Si_i in amorphous Ni50Zr50 (relaxed from the largest voids, site-averaged) was studied in DFT-r2SCAN (remark: a learned potential made the glass), where its net atomic charge of Si from Bader analysis, saddle point of the easiest hop equals -0.78 e, its Bader volume of Si at the saddle point of the lowest-barrier hop equals 18.0 Å^3, its magnetic moment of Si at the saddle point of the lowest-barrier hop equals 0 μ_B and its shortest interatomic distance to Si at the saddle point of the minimum-barrier jump equals 2.22 Å. A Si atom (bonded to H and N, and to 3 Ru of the surface) of intact adsorbed SiH3(NEt2) on Ru(0001) fully covered with fcc-site H (adsorbate coverage of 0.99 per nm²) was studied in r2SCAN on r2SCAN+rVV10 geometries, where its Bader atomic charge q(Si) in the electronic ground state equals 2.31 e, its Bader charge on core-ionised Si, counting the hole's positive charge equals 1.33 e and its extra electrons in the adsorbate's Bader volumes with the core hole relative to the ground state (overestimate of charge transfer) equals 1.55.